compound  symmetry  theory  computed band gap [eV]
Y4AuAl3  P4/mmm  TM  0.00